Calculated properties

[RPBE on PBEsol geometries] gold (Fm-3m), substitutional Ag (Au site) at the 1/2⟨110⟩ dislocation of 60° character, Burgers vector 1/2⟨110⟩, line along ⟨110⟩, glide plane (111), one defect per 8.7 Å of line (remark: the same calculation in r2SCAN missed its lab check in other metals; only the best place tried, as it's hardly bound or is repelled): defect–dislocation binding energy, positive for attraction = 0.02 eV
[G₀W₀@r²SCAN + r²SCAN relaxation energies] ordered In0.25Al0.75P (P-43m), Cl replacing P (Cl_P), an ordered alloy (remark: the host's gap may be too narrow; not converged with the cell's size; not checked against measurements): transition level ε(2+/0) measured from the VBM = 1.74 eV
[RPBE//rev-vdW-DF2] HCOOH on Ru(0001) with 0.6 p-cymene nm⁻² preadsorbed, 1.59 nm² cell, cymene: p-cymene (remark: the same calculation in rev-vdW-DF2 missed its lab check on clean surfaces): ΔE_ads (negative for stable adsorption) = -0.07 eV
[r²SCAN+rVV10] W(100) surface carrying 30.0 adsorbed fluorine atoms per nm², with no termination before adsorption, 0.80 nm² cell (remark: a rebuilt layer, which a real surface needn't reach; r2SCAN+rVV10's magnetism here may be an artefact): number of back bonds broken in the simulation cell = 11
[PBEsol + Landauer transport] Ni at the Σ9 symmetric tilt GB in fcc Rh with boundary plane (221) and tilt axis [1-10], substituting for Rh, 4.62 solute atoms per nm² (remark: the same calculation in r2SCAN missed its lab check on pure metals' clean boundaries; what a magnetic solute adds depends strongly on the functional; the functionals differ on the solute's moment; may not be converged; its magnetic state is unsure): segregation-induced change in GB specific resistance = 0.057 fΩ m², specific resistance = 0.465 fΩ m², mean electron reflectance = 51.0 %, Landauer conductance per unit area = 1.098 ×10¹⁵ S/m²
[HISS] V_Ga near the interface of pseudomorphic In0.5Ga0.5As on InP(001), 2.3 Å into the In0.5Ga0.5As from interface 1, at a site bonded to 4 As, Fermi level at the VBM of In0.5Ga0.5As, against α-Ga (remark: one site in one model; the defect moves or rebonds away from this site; not converged with the cell's size; a hybrid's energy for a metal is a doubtful reference; not checked against measurements): ΔE_f, charge state +1 = 3.13 eV, ΔE_f, charge state 0 = 3.97 eV, ΔE_f, charge state -1 = 4.95 eV
[RPBE//rev-vdW-DF2] reaction Ir(EtCp)(CO)2* → Ir(cyclo[C(CHCH3)CHCHCHCH])(CO)2* + H* on Ir(111) precovered with 1.9 (EtCp) per nm², 1.61 nm² cell (remark: an adsorbate's ring lies on the surface, and has nearly left its metal; the reactant is unbound in this method, so this means little): activation barrier relative to the adsorbed reactant = 0.41 eV
[r²SCAN+rVV10] a shorted capacitor of tetragonal (P4mm) PbZr0.5Ti0.5O3 (001) between Ni-ended NiAl(001) electrodes, 17 cation planes thick, ending in PbO, ordered alloy, CsCl-type NiAl strained to fit the film, abrupt single-domain model, planes counted from the interface that the polarization points away from (remark: not checked against measurements): out-of-plane polar offset Δz(cation–anion) at cation plane 1 = 0.50 Å, out-of-plane polar offset Δz(cation–anion) at cation plane 2 = 0.29 Å, out-of-plane polar offset Δz(cation–anion) at cation plane 3 = 0.46 Å, out-of-plane polar offset Δz(cation–anion) at cation plane 4 = 0.33 Å, out-of-plane polar offset Δz(cation–anion) at cation plane 5 = 0.45 Å, out-of-plane polar offset Δz(cation–anion) at cation plane 6 = 0.34 Å
[HSE06 on r²SCAN geometries] amorphous In-Ga-Zn oxide (In:Ga:Zn = 4:1:1), O atom (bonded to 4 In at 2.11 to 2.50 Å), defect-free, quenched sample 6 (remark: such values missed their lab check; a learned potential made the glass): NQCC C_Q for ¹⁷O = 1.96 MHz
[ωB97M-V//ωB97X-D3(BJ)] pre-reactive complex of RuOF4 and N2H4 in their gas-phase addition to form Ru(NH2NH)(OH)F4, singlet (remark: not checked against measurements): enthalpy at 298 K with respect to the infinitely separated reactants = -109.8 kJ/mol
[PBEsol + transition-state theory with r²SCAN vibrations] Al3Hf (I4/mmm), 0.2 at.% excess Hf, D022 structure (remark: the same calculation in r2SCAN missed its lab check on diffusion in compounds; a lower path may exist): local Arrhenius slope −k_B ∂ln D/∂(1/T) at 300 °C for net-transport, non-tracer D of Hf within the basal plane = 2.84 eV, common logarithm of the basal-plane net-transport diffusivity (not the tracer value) of hafnium in cm²/s at 100 °C = -42.5, common logarithm of the basal-plane net-transport diffusivity (not the tracer value) of hafnium in cm²/s at 300 °C = -29.2, common logarithm of the basal-plane net-transport diffusivity (not the tracer value) of hafnium in cm²/s at 400 °C = -25.4
[r²SCAN molecular dynamics] clean monoclinic ZrO2(-111) surface, one impact of a neutral 25 eV Ar atom, incident along the normal, on a line that passes 0.79 Å from O 1.2 Å below the top and 1.61 Å from Zr 1.2 Å below the top, slab at 0 K, depths below the host's highest atom, negative above it (remark: one trajectory, not a mean): ΔE_pot at 1.2 fs = -0.03 eV, ΔE_pot at 7.1 fs = -0.04 eV, ΔE_pot at 13 fs = 0.11 eV, ΔE_pot at 18.9 fs = 1.32 eV, ΔE_pot at 25 fs = 6.27 eV, ΔE_pot at 31.7 fs = 12.02 eV